crystal & symmetry & case & method & remark & e²qQ/h (⁹Be) [MHz] \\
\hline
4H-SiC & P63mc & Be on Si's site next to Sc on Si's site, 4H polytype, charge 0, spin 1/2, on the quasi-cubic site of Si and the quasi-cubic site of Si, about C1 symmetry, nucleus: Be with 4 C at 1.76 to 1.91 Å, part of the defect, 1.91 Å from the atom with the most spin & PBEsol on HSE06 geometries & the sign means little, as η is near 1 & 1.35 \\